MgSb2O6 in P42/mnm was studied in r²SCAN, where its density equals 5.99 g/cm³, its energy above competing phases equals -139 meV/atom and its cohesive energy equals 4.60 eV/atom. Measurements on it find a density of 5.7 g/cm³ (bystromite).
NiIr2O6 in P321 was studied in r²SCAN, where its largest atomic moment equals 1.02 μB, its magnetisation equals 0.22 T, its size of the spin polarisation at Fermi level equals 19 % and its lead of parallel spins over the best other order equals -20 meV per magnetic atom.
Within r²SCAN+U, Ni2TiSiO6 in Pna2_1 is found to have a formation energy of -2.39 eV/atom.
Within r²SCAN, NbCo in R-3m is found to have a density of 8.91 g/cm³, a cohesive energy of 5.65 eV/atom and a states at Fermi level of 0.783 per eV per atom.
monoclinic NbTe2 was studied in the RPA on formation and cohesion (on r²SCAN's orbitals), where its cohesive energy by the RPA equals 4.34 eV per atom and its formation energy by the RPA equals -0.54 eV per atom.
Within r²SCAN, Sc4CS4 in P-1 is found to have a net magnetic moment of 0.00 μB/atom.
LiScP in P-62m was studied in r²SCAN, where its largest atomic moment equals 0.39 μB, its magnetisation equals 0.20 T, its size of the spin polarisation at Fermi level equals 41 % and its lead of parallel spins over the best other order equals 10 meV per magnetic atom.
YBiCo2Se5 in Pm was studied in r²SCAN+rVV10, where its net magnetic moment equals 0.00 μB/atom.
Within r²SCAN+U, CuPtO2 in Pmna is found to have a volume of 11.8 Å³/atom.
Within r²SCAN, Fe6PdCuAl8 in P4/mmm is found to have a formation energy of -0.31 eV/atom.
Within r²SCAN, a (21-30) slab of Mn2B5 in P6_3/mmc (spin-paired calculation) is found to have a surface energy of 3.29 J/m2.
NaFe5O8 in P-3c1 was studied in r²SCAN+U, where its computed least direct gap equals 2.33 eV.